First-principles data

At the HSE level, oxygen vacancy with 2 incorporated hydrogen atoms near the interface of amorphous ZrO2 on amorphous Al2O3 (0.1 Å deep in a-Al2O3, measured from interface 1) (remark: one site in one model; one charge is only metastable; the glass itself may hold the carrier; the passivant doesn't stay bonded at the defect; includes a wider rearrangement of the stack; this method missed its lab check) shows an ε(+4/+3) − E_VBM, a-ZrO2 of 5.87 eV.